Calculated properties

Crystal; System; Functional; Result
isolated Li⁰–Cd⁰ atom pair; spin-polarized (unrestricted), lowest state found; scalar-relativistic r2SCAN; "S² expectation value at an internuclear distance of 0.1 Å 3.75; S² expectation value at an internuclear distance of 0.125 Å 3.75; S² expectation value at an internuclear distance of 0.15 Å 3.75; S² expectation value at an internuclear distance of 0.2 Å 3.75; S² expectation value at an internuclear distance of 0.25 Å 0.76; S² expectation value at an internuclear distance of 0.3 Å 0.76"
isolated Cd⁰–I⁰ atom pair; spin-polarized (unrestricted), lowest state found; scalar-relativistic r2SCAN; "S² expectation value at an internuclear distance of 0.35 Å 0.76; S² expectation value at an internuclear distance of 0.4 Å 0.76; S² expectation value at an internuclear distance of 0.45 Å 0.75; S² expectation value at an internuclear distance of 0.5 Å 0.75; S² expectation value at an internuclear distance of 0.6 Å 3.76; S² expectation value at an internuclear distance of 0.7 Å 3.76"
isolated Li⁰–Ag⁰ atom pair; spin-polarized (unrestricted), lowest state found; scalar-relativistic r2SCAN; "S² expectation value at an internuclear distance of 0.8 Å 0.00; S² expectation value at an internuclear distance of 0.9 Å 0.00; S² expectation value at an internuclear distance of 1 Å 0.00; S² expectation value at an internuclear distance of 1.1 Å 0.00; S² expectation value at an internuclear distance of 1.2 Å 0.00; S² expectation value at an internuclear distance of 1.3 Å 0.00"
an isolated pair of neutral Fe and Bi atoms; lowest electronic state found, spin-unrestricted; scalar-relativistic r2SCAN; S² expectation value at an internuclear distance of 2.4 Å 8.87
isolated Ge⁰–Ag⁰ atom pair; spin-polarized (unrestricted), lowest state found; scalar-relativistic r2SCAN; "S² expectation value at an internuclear distance of 0.7 Å 0.76; S² expectation value at an internuclear distance of 0.8 Å 0.76; S² expectation value at an internuclear distance of 0.9 Å 0.76; S² expectation value at an internuclear distance of 1 Å 3.76; S² expectation value at an internuclear distance of 1.1 Å 3.76; S² expectation value at an internuclear distance of 1.2 Å 3.76"
isolated Tc⁰–Pd⁰ atom pair; spin-polarized (unrestricted), lowest state found; scalar-relativistic r2SCAN; "S² expectation value at an internuclear distance of 1.3 Å 0.76; S² expectation value at an internuclear distance of 1.4 Å 0.76; S² expectation value at an internuclear distance of 1.5 Å 0.76; S² expectation value at an internuclear distance of 1.6 Å 3.77; S² expectation value at an internuclear distance of 1.8 Å 8.79; S² expectation value at an internuclear distance of 2 Å 8.84"
an isolated pair of neutral Zn and La atoms; lowest electronic state found, spin-unrestricted; scalar-relativistic r2SCAN; "S² expectation value at an internuclear distance of 2.2 Å 3.76; S² expectation value at an internuclear distance of 2.4 Å 3.76; S² expectation value at an internuclear distance of 2.6 Å 3.76"
isolated He⁰–Ni⁰ atom pair; spin-polarized (unrestricted), lowest state found; scalar-relativistic r2SCAN; "S² expectation value at an internuclear distance of 0.05 Å 0.00; S² expectation value at an internuclear distance of 0.07 Å 0.00; S² expectation value at an internuclear distance of 0.1 Å 0.00; S² expectation value at an internuclear distance of 0.125 Å 0.00; S² expectation value at an internuclear distance of 0.15 Å 0.00; S² expectation value at an internuclear distance of 0.2 Å 0.00"
isolated Ca⁰–Sn⁰ atom pair; spin-polarized (unrestricted), lowest state found; scalar-relativistic r2SCAN; "S² expectation value at an internuclear distance of 1.2 Å 0.00; S² expectation value at an internuclear distance of 1.3 Å 0.00; S² expectation value at an internuclear distance of 1.4 Å 0.00; S² expectation value at an internuclear distance of 1.5 Å 0.00; S² expectation value at an internuclear distance of 1.6 Å 0.00; S² expectation value at an internuclear distance of 1.8 Å 0.00"
isolated Si⁰–Cs⁰ atom pair; spin-polarized (unrestricted), lowest state found; scalar-relativistic r2SCAN; "S² expectation value at an internuclear distance of 1.2 Å 0.77; S² expectation value at an internuclear distance of 1.3 Å 0.77; S² expectation value at an internuclear distance of 1.4 Å 0.77; S² expectation value at an internuclear distance of 1.5 Å 0.77; S² expectation value at an internuclear distance of 1.6 Å 0.77; S² expectation value at an internuclear distance of 1.8 Å 0.77"
an isolated pair of neutral V and Au atoms; lowest electronic state found, spin-unrestricted; scalar-relativistic r2SCAN; "S² expectation value at an internuclear distance of 0.3 Å 2.01; S² expectation value at an internuclear distance of 0.35 Å 2.01; S² expectation value at an internuclear distance of 0.4 Å 2.01; S² expectation value at an internuclear distance of 0.45 Å 2.02; S² expectation value at an internuclear distance of 0.5 Å 2.02; S² expectation value at an internuclear distance of 0.6 Å 6.01"
isolated H⁰–Cu⁰ atom pair; spin-polarized (unrestricted), lowest state found; scalar-relativistic r2SCAN; "S² expectation value at an internuclear distance of 0.25 Å 0.00; S² expectation value at an internuclear distance of 0.3 Å 0.00; S² expectation value at an internuclear distance of 0.35 Å 0.00; S² expectation value at an internuclear distance of 0.4 Å 0.00; S² expectation value at an internuclear distance of 0.45 Å 0.00; S² expectation value at an internuclear distance of 0.5 Å 0.00"
isolated Mg⁰–Al⁰ atom pair; spin-polarized (unrestricted), lowest state found; scalar-relativistic r2SCAN; "S² expectation value at an internuclear distance of 2.4 Å 0.82; S² expectation value at an internuclear distance of 2.6 Å 0.82"
isolated H⁰–Ba⁰ atom pair; spin-polarized (unrestricted), lowest state found; scalar-relativistic r2SCAN; "S² expectation value at an internuclear distance of 0.25 Å 0.76; S² expectation value at an internuclear distance of 0.3 Å 0.76; S² expectation value at an internuclear distance of 0.35 Å 0.78; S² expectation value at an internuclear distance of 0.4 Å 1.04; S² expectation value at an internuclear distance of 0.45 Å 1.03; S² expectation value at an internuclear distance of 0.5 Å 0.84"
isolated Se⁰–Tl⁰ atom pair; spin-polarized (unrestricted), lowest state found; scalar-relativistic r2SCAN; "S² expectation value at an internuclear distance of 0.8 Å 0.76; S² expectation value at an internuclear distance of 0.9 Å 0.75; S² expectation value at an internuclear distance of 1 Å 0.75; S² expectation value at an internuclear distance of 1.1 Å 0.75; S² expectation value at an internuclear distance of 1.2 Å 0.75; S² expectation value at an internuclear distance of 1.3 Å 0.75"
isolated Zn⁰–Te⁰ atom pair; spin-polarized (unrestricted), lowest state found; scalar-relativistic r2SCAN; "S² expectation value at an internuclear distance of 2.2 Å 0.00; S² expectation value at an internuclear distance of 2.4 Å 0.00"
isolated Kr⁰–Re⁰ atom pair; spin-polarized (unrestricted), lowest state found; scalar-relativistic r2SCAN; "S² expectation value at an internuclear distance of 2.4 Å 8.78; S² expectation value at an internuclear distance of 2.6 Å 8.79; S² expectation value at an internuclear distance of 2.8 Å 8.79; S² expectation value at an internuclear distance of 3 Å 8.79; S² expectation value at an internuclear distance of 3.25 Å 8.79; S² expectation value at an internuclear distance of 3.5 Å 8.79"
isolated Sc⁰–Ru⁰ atom pair; spin-polarized (unrestricted), lowest state found; scalar-relativistic r2SCAN; "S² expectation value at an internuclear distance of 1.2 Å 0.75; S² expectation value at an internuclear distance of 1.3 Å 0.75; S² expectation value at an internuclear distance of 1.4 Å 0.75; S² expectation value at an internuclear distance of 1.5 Å 0.75; S² expectation value at an internuclear distance of 1.6 Å 0.75; S² expectation value at an internuclear distance of 1.8 Å 0.76"
an isolated pair of neutral As and Br atoms; lowest electronic state found, spin-unrestricted; scalar-relativistic r2SCAN; "S² expectation value at an internuclear distance of 2 Å 2.01; S² expectation value at an internuclear distance of 2.2 Å 2.01"
an isolated pair of neutral B and Y atoms; lowest electronic state found, spin-unrestricted; scalar-relativistic r2SCAN; "S² expectation value at an internuclear distance of 0.125 Å 2.00; S² expectation value at an internuclear distance of 0.15 Å 2.00; S² expectation value at an internuclear distance of 0.2 Å 2.00; S² expectation value at an internuclear distance of 0.25 Å 2.00; S² expectation value at an internuclear distance of 0.3 Å 2.00; S² expectation value at an internuclear distance of 0.35 Å 2.00"
isolated Be⁰–Cu⁰ atom pair; spin-polarized (unrestricted), lowest state found; scalar-relativistic r2SCAN; "S² expectation value at an internuclear distance of 0.1 Å 3.75; S² expectation value at an internuclear distance of 0.125 Å 3.75; S² expectation value at an internuclear distance of 0.15 Å 3.75; S² expectation value at an internuclear distance of 0.2 Å 3.75; S² expectation value at an internuclear distance of 0.25 Å 3.75; S² expectation value at an internuclear distance of 0.3 Å 3.75"
isolated As⁰–Sr⁰ atom pair; spin-polarized (unrestricted), lowest state found; scalar-relativistic r2SCAN; "S² expectation value at an internuclear distance of 1.3 Å 0.75; S² expectation value at an internuclear distance of 1.4 Å 0.75; S² expectation value at an internuclear distance of 1.5 Å 0.75; S² expectation value at an internuclear distance of 1.6 Å 0.75; S² expectation value at an internuclear distance of 1.8 Å 0.75; S² expectation value at an internuclear distance of 2 Å 0.76"
isolated I⁰–Hg⁰ atom pair; spin-polarized (unrestricted), lowest state found; scalar-relativistic r2SCAN; "S² expectation value at an internuclear distance of 1.5 Å 0.75; S² expectation value at an internuclear distance of 1.6 Å 0.76; S² expectation value at an internuclear distance of 1.8 Å 0.76; S² expectation value at an internuclear distance of 2 Å 0.76; S² expectation value at an internuclear distance of 2.2 Å 0.76; S² expectation value at an internuclear distance of 2.4 Å 0.76"
isolated Br⁰–Cd⁰ atom pair; spin-polarized (unrestricted), lowest state found; scalar-relativistic r2SCAN; "S² expectation value at an internuclear distance of 0.7 Å 0.75; S² expectation value at an internuclear distance of 0.8 Å 0.75; S² expectation value at an internuclear distance of 0.9 Å 0.75; S² expectation value at an internuclear distance of 1 Å 0.75; S² expectation value at an internuclear distance of 1.1 Å 0.75; S² expectation value at an internuclear distance of 1.2 Å 0.75"
isolated Sn⁰–Cs⁰ atom pair; spin-polarized (unrestricted), lowest state found; scalar-relativistic r2SCAN; "S² expectation value at an internuclear distance of 2.4 Å 0.76; S² expectation value at an internuclear distance of 2.6 Å 3.75; S² expectation value at an internuclear distance of 2.8 Å 3.75; S² expectation value at an internuclear distance of 3 Å 3.75"
isolated P⁰–Tc⁰ atom pair; spin-polarized (unrestricted), lowest state found; scalar-relativistic r2SCAN; "S² expectation value at an internuclear distance of 1.8 Å 2.04; S² expectation value at an internuclear distance of 2 Å 6.16"
isolated V⁰–Nb⁰ atom pair; spin-polarized (unrestricted), lowest state found; scalar-relativistic r2SCAN; "S² expectation value at an internuclear distance of 0.25 Å 2.02; S² expectation value at an internuclear distance of 0.3 Å 2.02; S² expectation value at an internuclear distance of 0.35 Å 6.01; S² expectation value at an internuclear distance of 0.4 Å 6.01; S² expectation value at an internuclear distance of 0.45 Å 2.01; S² expectation value at an internuclear distance of 0.5 Å 0.00"
isolated Fe⁰–Sr⁰ atom pair; spin-polarized (unrestricted), lowest state found; scalar-relativistic r2SCAN; "S² expectation value at an internuclear distance of 1.2 Å 0.00; S² expectation value at an internuclear distance of 1.3 Å 0.00; S² expectation value at an internuclear distance of 1.4 Å 0.00; S² expectation value at an internuclear distance of 1.5 Å 2.02; S² expectation value at an internuclear distance of 1.6 Å 2.03; S² expectation value at an internuclear distance of 1.8 Å 2.10"
isolated Co⁰–Os⁰ atom pair; spin-polarized (unrestricted), lowest state found; scalar-relativistic r2SCAN; "S² expectation value at an internuclear distance of 0.8 Å 3.82; S² expectation value at an internuclear distance of 0.9 Å 3.86; S² expectation value at an internuclear distance of 1 Å 3.88; S² expectation value at an internuclear distance of 1.1 Å 0.76; S² expectation value at an internuclear distance of 1.2 Å 0.76; S² expectation value at an internuclear distance of 1.3 Å 0.76"
isolated In⁰–Au⁰ atom pair; spin-polarized (unrestricted), lowest state found; scalar-relativistic r2SCAN; "S² expectation value at an internuclear distance of 1.5 Å 0.00; S² expectation value at an internuclear distance of 1.6 Å 0.00; S² expectation value at an internuclear distance of 1.8 Å 0.00; S² expectation value at an internuclear distance of 2 Å 0.00; S² expectation value at an internuclear distance of 2.2 Å 0.00; S² expectation value at an internuclear distance of 2.4 Å 0.00"
an isolated pair of neutral Fe and Br atoms; lowest electronic state found, spin-unrestricted; scalar-relativistic r2SCAN; "S² expectation value at an internuclear distance of 0.6 Å 0.76; S² expectation value at an internuclear distance of 0.7 Å 0.76; S² expectation value at an internuclear distance of 0.8 Å 0.76; S² expectation value at an internuclear distance of 0.9 Å 0.76; S² expectation value at an internuclear distance of 1 Å 3.75; S² expectation value at an internuclear distance of 1.1 Å 3.75"
an isolated pair of neutral Br and La atoms; lowest electronic state found, spin-unrestricted; scalar-relativistic r2SCAN; "S² expectation value at an internuclear distance of 2.2 Å 2.00; S² expectation value at an internuclear distance of 2.4 Å 2.00"